compound	system	functional	remark	co-adsorption energy of both molecules before reaction (negative if bound) [eV]
amorphous SiO2 with 4.1 OH per nm²	etch step (*O)2SiF2 + HF(g) + NH3(g) → (*O)SiF3 + *OH + NH3(g) (HF breaking the Si-O back bond, with NH3 as the proton's relay; once the site has reacted with 1 HF), at a site where one Si atom starts bonded to F at 1.57, F at 1.57, O at 1.61, O at 1.61 Å, 1.45 nm² cell	r2SCAN+rVV10	not checked against measurements; a proton is already shared or passed in the adsorbed state; one patch of a glass that a learned potential made; one site of one small amorphous model; the surface is metastable, as it has a lower form	-1.68